First-principles data

gaseous RhH(CO)2⁻, doublet, anion of: dicarbonylhydridorhodium; ωB97X-D3(BJ); distance between Rh and H 1.694 Å; shortest distance from the central rhodium atom to a ligand carbon atom 1.826 Å; max. central atom-ligand distance d(Rh-C) 1.881 Å; angle C-Rh-C 101 degrees; C-Rh-H bond angle (min.) 93 degrees; largest angle subtended at Rh by C and H 166 degrees
neutral loss of OH on electron ionization of gaseous AlCl(OH)2 (products: AlCl(OH)⁺ + OH + 2 e⁻); CCSD(T)//ωB97X-D3(BJ) (remark: not checked against measurements); 0 K thermochemical threshold energy 13.07 eV
4H-SiC(0001), with one H on each top Si atom, reaction Si-H* + HfCl4 → Si-HfCl3* + HCl (ligand exchange on a hydrogen-ended surface), 0.98 nm² cell; rev-vdW-DF2//r2SCAN+rVV10 (remark: not checked against measurements; on the hexagonally stacked one of this polytype's two terraces); activation energy with respect to the adsorbed reactant 2.72 eV; transition-state energy relative to the separated reactants 2.42 eV; backward barrier from the adsorbed products 0.49 eV; overall activation energy, largest rise from any state to a later one, with desorption included 2.72 eV
HF2⁻-induced Ge–Ge cleavage of GeF3-GeH3 in water (cluster model for Ge), 3 further explicit waters, etchant at 1 mol/L, associative path; PBE0-D3(BJ)/SMD//B3LYP-D4 (remark: this method missed its lab check); ΔG(isolated reactants → TS4 with 2 H transfers) at 25 °C 122.7 kJ mol⁻¹; ΔG(separated reactants → product complex) at 25 °C 7.5 kJ mol⁻¹
TiN(100) (clean surface), dicarbonyl(methylcyclopentadienyl)(nitrosyl)molybdenum adsorbed on a full inhibitor layer of bis(dimethylamino)dimethylsilane (bound by SiMe2(NMe2)2 → SiC4H12N* + C2H6N*; 1.1 per nm²), less one molecule per cell,, 1.78 nm² cell; r2SCAN+rVV10 (remark: its electronic state is in doubt); shortest O–Ti distance between the molecule and the surface (O in the molecule, Ti in the surface) 2.03 Å; shortest N–Ti distance between the molecule and the surface (N in the molecule, Ti in the surface) 1.97 Å; Δz of the precursor's Mo from the undisturbed layer's top heavy atom, positive above it 0.5 Å; net Bader charge of the adsorbed molecule -1.60 e
non-crystalline SiO2 with 4.1 surface OH groups per square nanometer, reaction O-H* + benzaldehyde → O-(benzaldehyde·H)*, 1.45 nm² cell; HSE06-D3(BJ)//r2SCAN+rVV10 (remark: not checked against measurements; one patch of a glass that a learned potential made; the slab has a lower form); annealed-surface reaction energy, separated reactants to adsorbed products -1.09 eV
gas-phase reaction PF3 → PF2 + F; a collision-limit estimate on CCSD(T)//PBE0-D3(BJ) with Lindemann falloff (remark: not checked against measurements); log10 of the upper limit to the rate constant in s⁻¹ at 300 °C in 100 Pa of N2 -35.9
reaction Ru(tmm)(CO)3* → Ru(CH2C(CH)CH2)(CO)3* + H* on Ru/Si-terminated CsCl-type RuSi(110), tmm: trimethylenemethane; optB88-vdW//rev-vdW-DF2 (remark: this method puts whole depositions too far uphill); surface reaction energy ΔE, each adsorbate in its own cell -1.24 eV
intermediate of the gas-phase ligand exchange Co(acac)2 + AlH3 → CoH(acac) + AlH2(acac), quartet, with both the old and the new bonds; acac: acetylacetonate; r2SCAN-D4//ωB97X-D3(BJ) (remark: not checked against measurements); ΔH_298 with respect to the isolated reactants -139.5 kJ mol⁻¹
ScAl7N8 (Cm), Si on N's site, an ordered alloy, on the 2a site with 4 Al neighbours at a mean 1.94 Å, with the pure elements as reservoirs; hybrid DFT (HSE06) (remark: an unsure finite-size correction; not checked against measurements); E_form at the VBM (q = +5) -2.22 eV
oxygen-deficient Y-doped rutile TiO2 (2 Ti-site Y and 1 O vacancy in 8 f.u.), lowest arrangement found, (110) film at +2% biaxial strain, space group Imm2, the ideal rutile cell's axes a ≤ b, single domain at 0 K and fixed strain; DFT-LDA (remark: the same calculation in r2SCAN+rVV10 missed its lab check; for one orientation of the dopants; undoped rutile TiO2 comes out much too soft); out-of-plane differential permittivity averaged over fields from −1 to +1 MV/cm 14.5; P_ind normal to the film (E = 1 MV/cm, stiffer sense) 1.19 μC cm⁻²; capacitive energy density at 1 MV/cm (E ⊥ film plane, stiffer bias direction) 0.59 J/cm³
a Si dangling bond (backed by three Si) near the interface of SiO2 on Si(001), 0.7 Å into the Si from interface 2, total charge 0, reaction: Si• + H2 → Si-H + H; DFT (r2SCAN) (remark: one path at one site in one model; the released atom ends up bonded, not free; an end point may not be fully relaxed; more than one step, with one saddle converged; the same calculation in HSE06 missed its lab check); ΔE‡ (forward) 1.19 eV; activation energy for the reverse reaction, E_a,r 1.09 eV
bare Pt(111) surface, etch step CH3Cl(g) → CH3 (on 1 Pt) + Cl (on 3 Pt) (CH3Cl breaking its C-Cl bond), 1.07 nm² cell; r2SCAN+rVV10 (remark: not checked against measurements; its electronic state is in doubt); reaction barrier with respect to the adsorbed reactant 1.27 eV; transition-state energy relative to the separated reactants 0.63 eV; backward reaction barrier 2.19 eV; maximum energy climb along the reaction path, from any state to a later one 1.27 eV
non-crystalline TiO2 with 4.1 surface OH groups per square nanometer, reaction O-H* + HfCl4 → O-HfCl3* + HCl at a full inhibitor layer of butanethiol (bound by BuSH + OH* → C4H9S* + H2O; 2.7 per nm²), 1.46 nm² cell, gas at 10 Pa; transition-state theory on r2SCAN+rVV10 (remark: not checked against measurements; one patch of a glass that a learned potential made; with estimated vibrations); Arrhenius desorption energy E_des of the gaseous product, T = 250 °C 0.53 eV; log10 of the prefactor of desorption of the gaseous product in s⁻¹ at 250 °C 15.8; log10 k in s⁻¹ for the product desorption step at 250 °C 10.7
niobium nitride Nb2N (P-31m), migration of the Ag interstitial; RPBE on r2SCAN geometries (remark: not checked against measurements); migration barrier within the (001) plane 1.31 eV; barrier to long-range 3D migration 2.73 eV; solution energy at the highest saddle point, relative to bulk Ag 7.93 eV
SiF⁺ + OH⁻ channel in the electron-impact ion-pair dissociation of gas-phase SiF(OH); CCSD(T)//ωB97X-D3(BJ) (remark: not checked against measurements); 0 K thermochemical threshold energy 11.09 eV
interstitially incorporated Li in amorphous La2Si2O7, Fermi level at mid-gap; r2SCAN+rVV10 on r2SCAN geometries (remark: not checked against measurements; a learned potential made the glass); thermodynamically stable charge state 1 e
dissociative attachment of a free electron to an isolated WF molecule producing W and F⁻; r2SCAN-D4//ωB97X-D3(BJ) (remark: not checked against measurements; a ground state's spin is unsure); 0 K thermochemical threshold energy 2.14 eV
a-In–Ga–Zn–O with cation ratio In:Ga:Zn = 2:1:3, O atom (bonded to 3 In and 1 Zn; 3.71 Å from the defect) at interstitial H (charge +1; as a hydroxyl; nearest metals Zn at 2.3 Å, Zn at 2.3 Å, Zn at 2.7 Å, Zn at 2.7 Å and Ga at 2.8 Å); LAK on r2SCAN geometries (remark: such values missed their lab check; a learned potential made the glass); electric quadrupole coupling constant C_Q of the O-17 nucleus 3.48 MHz
amorphous InGaZnO4 of low density (5.53 g/cm³), O atom (bonded to 2 Ga and 1 Zn; 1.92 Å from the defect) at interstitial H (charge +1; as a hydroxyl; nearest metals Ga at 2.4 Å, In at 2.7 Å, Ga at 2.8 Å, Zn at 2.9 Å and Ga at 2.9 Å); DFT (r2SCAN) (remark: such values missed their lab check; a learned potential made the glass; the sign means little, as η is near 1); electric quadrupole coupling constant C_Q of the O-17 nucleus -3.89 MHz; η (EFG) 0.94
helium–gallium neutral-atom pair in isolation, lowest electronic state found, classical scattering by the repulsive part of the potential, by centre-of-mass energy; scalar-relativistic Hartree-Fock (remark: not checked against measurements); σ_MT(E = 100 eV) 1.32 Å²; σ_MT(E = 300 eV) 0.609 Å²; σ_MT(E = 1000 eV) 0.234 Å²; σ_MT(E = 3000 eV) 0.0850 Å²
otherwise clean Si(001)-2×1 under −1.5% in-plane strain, reaction H* + H* → H2(g) (recombinative desorption) at neighbouring atoms of two dimers in one row (Si-H and Si-H), 2.29 nm² cell; HSE06-D3(BJ)//r2SCAN+rVV10 (remark: r2SCAN+rVV10 missed its lab check on barriers; a state with two lone dangling bonds may have a lower, spin-polarized form); forward reaction barrier, E_a,fwd 2.05 eV; backward barrier from the adsorbed products 0.36 eV
Mn/GaN(10-10) (single adatom, bare surface); transition-state theory on HSE06//r2SCAN+rVV10 (remark: the same calculation in r2SCAN+rVV10 missed its lab check on barriers; the prefactor is assumed, and may be tenfold off); single-path hopping rate in the second most favorable direction at 25 °C 6.6e-11 s⁻¹; single-path hopping rate in the second most favorable direction at 100 °C 3.4e-06 s⁻¹; single-path hopping rate in the second most favorable direction at 250 °C 0.88 s⁻¹; single-path hopping rate in the second most favorable direction at 400 °C 940 s⁻¹
a parallel bilayer of WS2 sliding from AbA BcB to AbA CaC stacking, under a vertical pressure of 8 GPa, sites lettered from the bottom, anions in capitals; r2SCAN+rVV10 (remark: not checked against measurements); lattice constant (fixed at the monolayer value) 3.173 Å; change in the potential step ΔV = V(vacuum above) − V(vacuum below) 283.8 mV; magnitude of ΔP_2D/2 on switching (out-of-plane dipole per unit area) 1.256 pC/m; energy barrier for interlayer sliding 54.44 meV per unit cell; energy barrier per unit area for interlayer sliding 6.242 meV/Å²; maximum interlayer shear stress 1702 MPa